Simulation summary

hydroxylated monoclinic HfO2(-111), with 2.3 terminal OH and 2.3 bridging OH per nm², surface O atom (bonded to 2 Hf, and to Si of the adsorbate; 0.5 Å below the adsorbate-free surface's top heavy atom) beside reacted Si2Cl6 (split into Cl5Si2 (on Hf and O) and Cl (on Hf)), coverage 0.76 per nm² by PBEsol ΔSCF on r2SCAN+rVV10 geometries (remark: its lab check passed, but had no case like this; other products may be lower) => binding energy Eb of the oxygen 1s level with respect to the vacuum level of the surface without adsorbates (calibrated to one measured line) 536.33 eV, O 1s CLS relative to the substrate component 0.99 eV
am-SiO₂ with a surface concentration of 4.1 Si-CH₃ moieties per nm², surface O atom (bonded to 2 Si; 3.8 Å below the adsorbate-free surface's top heavy atom) beside reacted XeF2 (split into Xe (with no bond to the surface), CH3F (with CH3 from the slab, with no bond to the surface) and F (on Si)), surface coverage 0.69 nm⁻² by HSE06 ΔSCF on r2SCAN+rVV10 geometries (remark: its lab check passed, but had no case like this; one small patch, and a learned potential made the glass; other products may be lower) => binding energy Eb of the oxygen 1s level with respect to the vacuum level of the surface without adsorbates (calibrated to one measured line) 537.23 eV, O 1s CLS relative to the substrate component -0.05 eV
hydroxylated α-Al₂O₃(0001) slab carrying 15.3 bridging OH groups per square nanometer of surface, surface O atom (bonded to H and 2 Al, and to Al of the adsorbate; donating 2 H bonds to O; 0.1 Å above the adsorbate-free surface's top heavy atom) beside intact adsorbed AlHMe2, surface coverage 0.73 nm⁻² by HSE06 ΔSCF on r2SCAN+rVV10 geometries (remark: its lab check passed, but had no case like this) => binding energy Eb of the oxygen 1s level with respect to the vacuum level of the surface without adsorbates (calibrated to one measured line) 536.41 eV, O 1s CLS relative to the substrate component 2.26 eV
silicon (100) surface in the 2×1 reconstruction with one chlorine atom bonded to each dimer atom, O atom (in C2HF3O2; bonded to C, and to Si of the surface) of reacted CF3COOH (inserted into a surface Si-Si bond), surface coverage 0.85 nm⁻² by r2SCAN ΔSCF on r2SCAN+rVV10 geometries (remark: other products may be lower) => binding energy Eb of the oxygen 1s level with respect to the vacuum level of the surface without adsorbates (calibrated to one measured line) 537.62 eV
amorphous InGaZnO₄ with 6.9 OH groups/nm², surface O atom (bonded to H and In, and to Al of the adsorbate; donating an H bond to O; 0.1 Å above the adsorbate-free surface's top heavy atom) beside the adsorbed product of the step O-AlCl2* + H2O → O-AlCl(OH)* + HCl (earlier: AlCl3 monomer binds at O-H and loses Cl as HCl), surface coverage 0.86 nm⁻² by r2SCAN ΔSCF on r2SCAN+rVV10 geometries (remark: its lab check passed, but had no case like this; one small patch, and a learned potential made the glass; the surface is metastable, as it has a lower form; the product may have lower forms) => binding energy Eb of the oxygen 1s level with respect to the vacuum level of the surface without adsorbates (calibrated to one measured line) 536.43 eV, O 1s CLS relative to the substrate component 1.88 eV, initial-state component of the O 1s binding energy shift with respect to the substrate line 0.53 eV, final-state component of the O 1s CLS (referenced to the substrate line) 1.35 eV